Crystal; Symmetry; Case; Theory; Remark; Result; experimental value
Ru3Ni; Pmm2, No. 25; +1.5% equibiaxial strain in (001); rev-vdW-DF2; -; "average DOS within approximately ±0.2 eV of the Fermi level 1.047 states/eV per atom; average band velocity magnitude at E_F 3.526 10⁵ m/s; strain energy 9.864 meV atom⁻¹; average of the two in-plane principal stresses (tension taken as positive) 8.059 GPa"; -
ZnTlN3O6; R3, No. 146; constrained to the CdTlN3O6 lattice; SCAN; -; calculated lowest direct bandgap 2.635 eV; -
PtSe2 (platinum(IV) selenide); R-3m, No. 166; -; r2SCAN+D3(BJ); -; "G_VRH 22.52 GPa; E_Hill 57.84 GPa; C11 147.5 GPa; C12 49.50 GPa; C13 16.83 GPa"; -
YTiTaO6 (yttrium titanium tantalum oxide); P-31c, No. 163; -; SOGGA11; -; "directionally averaged hole effective mass (harmonic mean) 2.240 m0; G_VRH 64.17 GPa; E_Hill 167.1 GPa; C11 278.5 GPa; C12 119.8 GPa"; -
CoPt7Si2; I4/mmm, No. 139; -; r2SCAN meta-GGA; -; "lattice constant a 3.932 Å; cell length c 19.56 Å; mass density 16.25 g/cm³; mean NN distance 2.507 Å"; -
6H-carborundum; P6_3mc, No. 186; [1-100], [11-20] shear strain component = +0.75%; DFT (PBEsol); -; "directionally averaged hole effective mass (harmonic mean) 0.756 m0; optical transition energy (median) 7.185 eV; strain energy 0.354 meV atom⁻¹; shear stress σ_s 1.412 GPa"; SiC (6H, P63mc): hole mass 1 m_e (p-type, Hall measurements)
SrTi3O7; P2_1/m, No. 11; uniaxial strain ε = -2% along [100]; evGW0@r2SCAN; -; calculated lowest direct bandgap 5.156 eV; -
C6H5N3OSe; P21; at 6 GPa; rVV10; -; calculated VBM–CBM gap 1.95 eV; -
Mo4Cr3WMn4Al4; P-43m, No. 215; -; SevenNet-l3i5 (machine-learned potential); -; formation energy per atom -0.08 eV per atom; -
SbAlAs2; P3m1, No. 156; -; rSCAN; -; volume 29.2 Å^3/atom; -
Pb3Cd2S5; I4/mmm, No. 139; +1.5% biaxial strain in (100), no Poisson relaxation; DFT (PBEsol); -; electron effective mass m* 0.25 m0; -
Sc3Ga; Pm-3m, No. 221; -; SevenNet-0 (machine-learned potential); -; "G_VRH 11.77 GPa; E_Hill 33.44 GPa; relative total energy (P63/mmc phase taken as zero) 7.38 meV atom⁻¹; Hill-averaged Poisson ratio 0.421"; -
ordered Ba3Mg0.5Hg0.5; I4/mmm, No. 139; -; HSE03; -; calculated VBM–CBM gap 0.00 eV; -
COS (carbon oxysulfide); R3m, No. 160; pressure: 3 GPa; r2SCAN+rVV10; -; electron effective mass m* 1.36 m0; -
Sc9Al3O2; P-3m1; -3.6% uniaxial strain along [11-20], other dimensions held; r2SCAN meta-GGA; -; "mean NN distance 2.354 Å; distance from oxygen to the closest atom in its first coordination shell 2.150 Å; distance from O to its farthest first-shell neighbor 2.208 Å"; -
Ta2Co; I4/mcm, No. 140; +2% equibiaxial strain in (110); r2SCAN meta-GGA; doubtful: the average over energy may be far from the value at the Fermi level itself, and can even change the other way; average DOS within approximately ±0.2 eV of the Fermi level 0.861 states/eV per atom; -